BaMg2P2 (P-3m1), (10-10) surface, ending in half a plane of Ba over MgP, from the bulk band edges | HSE | ionization energy: 3.1 eV
CaB₄S₇ (Pmn2₁), lanthanum substituting for calcium (LaCa), at the allowed chemical potentials that minimize its formation energy | r2SCAN with HSE06 band edges (remark: further charges may be stable) | defect formation energy E^f for a mid-gap Fermi level: 0.36 eV